Calculations on a Cl atom (bonded to Si, and to Si of the surface) of intact adsorbed SiMeCl3 on bare, unpassivated NiSi(010) (space group No. 62, Pnma setting, b shortest) (adsorbate coverage of 0.89 per nm²) with RPBE ΔSCF on r²SCAN+rVV10 geometries (remark: its lab check passed, but had no case like this; the thin slab distorts; the surface is metastable, as it has a lower form; at best metastable, as a reacted form is lower) yield a Cl 2p3/2 core-level binding energy relative to EF (calibrated against one experimental peak) of 199.69 eV.
Calculations on a Cl atom (in Cl3Ge; bonded to Ge; one of 2 alike) of reacted GeCl4 (split into Cl3Ge (on Al and O) and Cl (on Al)) on Al2O3(0001) (α phase, clean surface) (adsorbate coverage of 0.73 per nm²) with PBEsol ΔSCF on r²SCAN+rVV10 geometries (remark: its lab check passed, but had no case like this; other products may be lower) yield a binding energy Eb of the chlorine 2p3/2 level with respect to the vacuum level of the surface without adsorbates (calibrated to one measured line) of 205.03 eV.